{"formula": "RuAl", "sg": "Pm-3m", "case": "randomly placed Zr atoms on Al sites, 2.8 per 100 lattice sites, or 6% of the Al sites", "xc": "GGA-PBEsol", "shortest Zr–Zr distance [Å]": 3.12, "closest Zr···Al contact [Å]": 2.92, "closest Zr···Ru contact [Å]": 2.60, "shortest Al–Al distance [Å]": 2.92, "closest Al···Ru contact [Å]": 2.52, "shortest Ru–Ru distance [Å]": 2.86}